Formula; Symmetry; Theory; Remark; CBM effective mass [m_e]
Ca8BiSbTe4Br2; C222; WC; doubtful; 0.28
Ga2AlTe3; C2/m; r2SCAN+D3(BJ); -; 0.25